Simulation summary

Formula & System & Functional & Remark & Result \\
\hline
subsurface interstitial H under the stepped Ir(211) surface & the most weakly bound atom of an adsorbed layer of 9.6 H atoms/nm² (7 per cell), with the others left on the surface, most stable site up to 2.15 Å deep & BEEF-vdW on rescaled rev-vdW-DF2 geometries & the same calculation in rev-vdW-DF2 missed its lab check on pure metals & ΔE vs. H(ads) 1.28 eV \\
TiN(111), with a full layer of NH in the places of the next N & reaction N-H* + RuO4 → N* and (RuO4·H)*, 0.93 nm² cell, gas at 10 Pa & transition-state theory on r2SCAN+rVV10 & this method missed its lab check on sticking probabilities; a structure isn't fully relaxed; includes a rearrangement of the surface & log₁₀ of the Arrhenius prefactor for the surface reaction starting from the adsorbed state, in s⁻¹, at 250 °C 13.1; log10 of the forward rate constant from the adsorbed state (s⁻¹) at 250 °C 9.8 \\
interstitial H in amorphous In-Ga-Zn oxide (In:Ga:Zn = 2:1:3) & 162-atom sample no. 3 & HSE06 (relaxed in HSE06) + transition-state theory with r2SCAN prefactors & a learned potential made the glass; the activation energy is too high, to judge by measurements & log₁₀(D / cm² s⁻¹) in charge state +1 at 100 °C -17.4; log₁₀(D / cm² s⁻¹) in charge state +1 at 200 °C -14.1; log₁₀(D / cm² s⁻¹) in charge state +1 at 300 °C -11.8; log₁₀(D / cm² s⁻¹) in charge state +1 at 400 °C -10.2 \\
FeSi-type AlPd & - & rev-vdW-DF2 & not checked against measurements; counts from a falsely ferromagnetic state of an element & harmonic ΔG of formation at 200 °C -0.891 eV/atom; harmonic ΔG of formation at 300 °C -0.888 eV/atom; harmonic ΔG of formation at 400 °C -0.885 eV/atom \\